Calculated properties

[BEEF-vdW on rev-vdW-DF2 geometries] pristine Ir(111), ordered monolayer of the alkyne C6H10 (R-C≡CH → RCC* + ½ H2, R = butyl) (remark: this kind of calculation missed its lab check): grafting density σ with minimum energy per molecule (σ = 3.93, 4.49 or 5.24) = 3.93 molecules/nm²
[HSE06-D3//r²SCAN+rVV10] EtSH adsorbed on AlN(0001), with OH on three in four of the top Al atoms and H2O on the rest, coverage 1.00 per nm², intact (remark: not checked against measurements; the slab has an unscreened polarization field; the surface is metastable, as it has a lower form): adsorption energy, defined as E(adsorbate/surface) − E(surface) − E(free adsorbate) = -0.50 eV
[PBEsol on HSE06 geometries] alpha-gallium(III) nitride, Zn substituting for Ga neighboring Mn substituting for Ga (Zn(Ga)–Mn(Ga)), charge -1, spin 2, about Cs symmetry, nucleus: Ga with 4 N at 1.95 Å, 3.2 Å from the atom with the most spin, mean of 2 alike (remark: the isotropic part lacks core polarization): ⁶⁹Ga isotropic hyperfine coupling = 12.4 MHz, axial hyperfine coupling constant b of ⁶⁹Ga (with A∥ = a + 2b) = 0.75 MHz
[HSE06 on r²SCAN+rVV10 geometries] WSe2 (tungsten diselenide) (P6_3/mmc, hexagonal), 2H polytype, pure shear stress on the (10-10) plane in the [-12-10] direction (remark: the same calculation in r2SCAN+rVV10 missed its lab check): ideal shear strength (estimated at r2SCAN+rVV10's peak strain) = 10.6 GPa
[HSE06-D3(BJ)//r²SCAN+rVV10] bare GaSb(110), reaction SiH4(g) → SiH3* + H* (dissociative adsorption; SiH3 goes to the Ga atom and H to the Sb atom) at two bonded surface atoms (bare Ga and bare Sb), in-plane supercell area 1.58 nm² (remark: r2SCAN+rVV10 missed its lab check on barriers): activation energy with respect to the adsorbed reactant = 1.19 eV, apparent activation energy (TS relative to the separated reactants) = 0.73 eV, activation energy for the back reaction = 0.69 eV, energetic span of the reaction path (largest rise from any state to a later one) = 1.19 eV
[r2SCAN] CuAu-I Ga0.5Al0.5As, B at an interstitial site (B(i)), ordered alloy: nearest-neighbour B–As distance, charge state 0 = 1.88 Å
[r2SCAN] TiAl3 (titanium trialuminide) (I4/mmm, tetragonal), D0₂₂, ideal tension in [001], relaxed transverse and shear stresses (remark: past the first instability in r2SCAN): true stress at 22.5% elongation = 27.0 GPa, true stress at 25% elongation = 27.5 GPa, true stress at 27.5% elongation = 27.6 GPa, true stress at 30% elongation = 27.4 GPa, true stress at 32.5% elongation = 26.8 GPa
[r2SCAN] MoN (molybdenum mononitride) (Pnma, orthorhombic), interstitial P diffusion, kick-out ground state (P substituting for N, the N ejected), highest-energy transition state for 2D diffusion within the (100) plane, 1 N neighbours of P, N atoms pushed off their sites: d_min(P-N) = 1.60 Å, P–vacancy distance (vacancy on the nearest ideal N site) = 0.98 Å, phosphorus hopping distance = 1.74 Å
[PBEsol ΔSCF on r²SCAN+rVV10 geometries] clean C54 TiSi2(001) surface, F atom (bonded to Si and Ti of the surface) of reacted SF4 (split into S (on Si and Ti), 3 × F (on Ti) and F (on Si and Ti)), adsorption density 0.64 nm⁻² (remark: not checked against measurements; the thin slab distorts; the surface is metastable, as it has a lower form; other products may be lower): ΔEB(F 1s) + Φ(adsorbate-free surface), relative to the average over 4 F bonded to S in gaseous SF4 = -4.87 eV
[B3LYP-D4/C-PCM with 12 explicit outer waters] aqueous-phase [Y(C3H2O4)(OH)(H2O)4], pentagonal bipyramidal, singlet, ligand bound by 2 carboxyl O; ligand, in any protonation state: malonate: mean coordination bond length ⟨Y–O(carboxyl)⟩ = 2.318 Å, average yttrium–hydroxide bond distance = 2.260 Å, mean Y–O(water) bond distance = 2.397 Å, number of H-bonds donated to outer-shell waters = 8, total number of HBs accepted from the outer solvating waters = 6
[PBEsol] Mo (molybdenum) (Im-3m, cubic), Ta randomly substituted for Mo, c = 12.0/100 per lattice site: root-mean-square displacement of atoms from their ideal lattice positions = 0.02 Å, largest principal lattice strain in any cell vs. the perfect crystal at the same volume (±2 points) = 0.1 %
[HSE06 on r²SCAN geometries] amorphous Ga2O3, O atom (bonded to 3 Ga; 2.90 Å from the defect) at an O vacancy holding one H (charge -1; as H on metal; the missing O was bonded to 3 Ga; nearest metals Ga at 2.0 Å, Ga at 2.0 Å, Ga at 2.6 Å, Ga at 2.7 Å and Ga at 3.0 Å) (remark: such values missed their lab check; a learned potential made the glass; metals trap two of the electrons): oxygen-17 quadrupolar coupling C_Q = 4.29 MHz
[PBEsol] hydroxylated α-cristobalite SiO2(101) (single silanols, 4.9 OH/nm²), band of the antisymmetric Al-O stretch of OH bonded to Al (mixed with the bend of OH bonded to Si; one mode per cell) at the reacting site before the step Al-O-H* + Hf(NMe2)4 → Al-O-Hf(NMe2)3* + HNMe2 (earlier: AlMe3 monomer binds at O-H and loses Me as CH4, then H2O replaces the grafted group's Me with OH, releasing CH4 (twice)), 1.6 nm² per periodic cell (remark: not checked against measurements): integrated IR absorption intensity per cell, polarised along the surface normal = 41 km/mol
[HSE06 ΔSCF on r²SCAN+rVV10 geometries] OH-terminated m-ZrO2(-111) (4.5 bridging OH nm⁻²), C atom (in C3H9NOZr; bonded to 2 H, N and C) of the adsorbed product of the step (O)2Zr(NEtMe)2* + H2O → (O)2Zr(NEtMe)(OH)* + HNEtMe (earlier: Zr(NEtMe)4 binds at O-H and loses NEtMe as HNEtMe, then the grafted group loses NEtMe as HNEtMe to another O-H), adsorption density 0.75 nm⁻² (remark: its lab check passed, but had no case like this; the product may have lower forms): binding energy Eb of the carbon 1s level with respect to the vacuum level of the surface without adsorbates (calibrated to one measured line) = 290.33 eV
[r²SCAN+rVV10] SrTiO3-based perovskite alloy with 1 Na on the Sr sublattice and 1 Ta on the Ti sublattice per 8 formula units, single SQS, zero stress, space group Cm (remark: not checked against measurements): calculated electronic band gap = 2.45 eV
[G0W0@ωB97X-D3(BJ)//ωB97X-D3(BJ)] gaseous Mo(O)H, name: hydridooxomolybdenum (remark: not checked against measurements): electron binding energy of occupied level 1, numbered downward from the highest with degenerate levels taken together = 8.0 eV, electron binding energy of occupied level 2, numbered downward from the highest with degenerate levels taken together = 9.4 eV, electron binding energy of occupied level 3, numbered downward from the highest with degenerate levels taken together = 9.9 eV, electron binding energy of occupied level 4, numbered downward from the highest with degenerate levels taken together = 11.0 eV, electron binding energy of occupied level 5, numbered downward from the highest with degenerate levels taken together = 11.4 eV, electron binding energy of occupied level 6, numbered downward from the highest with degenerate levels taken together = 13.2 eV
[r²SCAN molecular dynamics] bare amorphous Al2O3, one impact of a neutral 15 eV Ar atom, incident along the normal, aimed at a point 0.1 Å from the highest Al atom, on a line that passes 0.10 Å from Al 0.5 Å below the top and 1.69 Å from O at the top, slab at 0 K, at the moment of the greatest force on the projectile (remark: one trajectory, not a mean; a learned potential made the glass): net force on the projectile = 31.5 eV/Å, distance between the projectile and the nearest Al atom = 1.59 Å, vertical distance of the projectile below the host's top atom (negative above it) = -0.97 Å
[rev-vdW-DF2 with HSE06 band edges] ordered Mg0.5Zn0.5O (Pmc2_1, orthorhombic), Mn substituting for Mg (Mn(Mg)), ordered alloy, chemical potentials referenced to the elemental phases (remark: not checked against measurements): formation energy ΔEf with the Fermi level at the center of the bandgap = 2.32 eV, ground-state defect charge for EF − EV = Eg/2 = 1 e
[r2SCAN] amorphous Ga-Zn-O with Ga:Zn = 1:2, O atom (bonded to 2 Ga and 1 Zn; 1.87 Å from the defect) at interstitial H (charge +1; as a hydroxyl; nearest metals Zn at 2.3 Å, Zn at 2.4 Å, Ga at 2.6 Å, Zn at 2.7 Å and Zn at 3.1 Å) (remark: not checked against measurements; a learned potential made the glass; includes a lasting rearrangement of the glass; without the cell's charged background, about 0.2 eV higher per unit of positive charge; with the core hole its sign may differ): initial-state O 1s binding energy relative to the average for oxygen in the defect-free film = 0.54 eV, O 1s binding energy shift without final-state effects, relative to the same atom in the absence of the defect = 0.28 eV
[HSE06 ΔSCF on r²SCAN+rVV10 geometries] β-Si3N4(0001) with 6.0 NH2 and 6.0 NH per nm², O atom (in C4H10O2Sb; bonded to C and Sb; one of 2 alike) of the adsorbed product of the step N-H* + Sb(OEt)3 → N-Sb(OEt)2* + EtOH, coverage 0.67 per nm² (remark: its lab check passed, but had no case like this; the product may have lower forms; less sure, as electrons probably drifted into a level that the hole pulls down): binding energy Eb of the oxygen 1s level with respect to the vacuum level of the surface without adsorbates (calibrated to one measured line) = 535.28 eV
[HSE06] interstitial O near the interfaces of the ZrO2/SiO2 stack on Si(001), 2.4 Å into the amorphous SiO2 from interface 3, the second interface of SiO2 with ZrO2, bonded to 2 Si at charge 0, bonded to 2 Si at charge -2 (remark: one site in one model; one charge is only metastable; the defect moves or rebonds away from this site; not converged with the cell's size; this method missed its lab check): ε(0/-1) − E_VBM, Si = -0.26 eV, trap depth below the Si conduction band, 0/-1 transition = 1.38 eV, Fermi level above the amorphous ZrO2 VBM at which charge states 0 and -1 have equal formation energy = 3.04 eV, thermodynamic transition level (0/-1), energy below the conduction band minimum of amorphous ZrO2 = 2.02 eV, Fermi level above the amorphous SiO2 VBM at which charge states 0 and -1 have equal formation energy = 3.56 eV, thermodynamic transition level (0/-1), energy below the conduction band minimum of amorphous SiO2 = 3.91 eV
[HISS] 4H-silicon carbide, Cl substituting for C neighboring As substituting for Si (Cl(C)–As(Si)), at the h site of Si and the k site of C, spin moment 1 μB in charge state +3 and 0 μB in charge state +2 (remark: the pair isn't bound at some charges; this method missed its lab check): (+3/+2) thermodynamic transition level above the valence band edge = 1.19 eV, (+3/+2) thermodynamic transition level below the conduction band edge = 2.49 eV
[ωB97M-V//ωB97X-D3(BJ)] gas-phase dissociative ionization e⁻ + MnCp(CO)(NCMe) → MnCp(CO)⁺ + MeCN + 2 e⁻, NCMe: acetonitrile (remark: not checked against measurements; a ground state's spin is unsure): thermochemical threshold at 0 K = 6.65 eV
[HSE06 on r²SCAN geometries] amorphous In-Ga-O with In:Ga = 3:1, O atom (bonded to 2 In and 1 Ga; 2.90 Å from the defect) at interstitial H (charge +1; as a hydroxyl; nearest metals Ga at 2.4 Å, In at 2.6 Å, In at 2.7 Å, In at 2.9 Å and In at 3.1 Å) (remark: such values missed their lab check; a learned potential made the glass): oxygen-17 quadrupolar coupling C_Q = 5.11 MHz